Calculated properties

Within DFT-PBEsol, Zn2Cd2S3Se in No. 160 is found to have an average electron effective mass of 0.10 mₑ.